Simulation summary

Within PBEsol, chalcopyrite magnesium germanium arsenide is found to have a mean atomic volume of 24.6 Å3/atom.